Calculated properties

| formula | space group | case | functional | vacuum work function [eV] |
|---|---|---|---|---|
| orthorhombic Ge3 Li2 Sm2 | #63 | (010) facet, outermost layer 2 Li, subsurface Ge | r2SCAN | 3.20 |
| orthorhombic S1 Zr3 | #63 | (001) facet, outermost layer Zr, subsurface Zr | r2SCAN | 3.65 |
| Ag2SnTe3 | Imm2 | (011) surface, ending in half a plane of Ag over Te | r2SCAN+rVV10 | 4.85 |
| V5W3 | Cmmm | (110) surface, ending in VW over VW and VW | r2SCAN | 4.00 |
| orthorhombic Al3 Ge4 La2 | #64 | (001) facet, outermost layer Ge, subsurface La | r2SCAN | 3.67 |
| tetragonal Ga1 Sb2 Ti5 | #140 | (110) facet, outermost layer Ti₂Sb₂, subsurface 2 Ti | r2SCAN | 3.93 |
| tetragonal Ir2 Pt1 V3 | #123 | (001) facet, outermost layer Pt, subsurface V | r2SCAN | 4.68 |
| TaWB | Cmcm | (110) surface, ending in half a plane of W over B | r2SCAN | 4.32 |
| orthorhombic C2 Ni1 Y1 | #38 | (011) facet, outermost layer half a layer of Y, subsurface Ni | r2SCAN | 2.44 |
| monoclinic Mn3 Sc2 W1 | #12 | (201̄) facet, outermost layer Sc, subsurface W | r2SCAN | 3.48 |
| LaCuGa3 | I4mm | (001) surface, ending in La over Ga | r2SCAN | 2.62 |
| Remeika phase La₃Rh₄Sn₁₃ | - | (111) facet, outermost layer 3 Sn, subsurface 3 Sn | r2SCAN | 4.13 |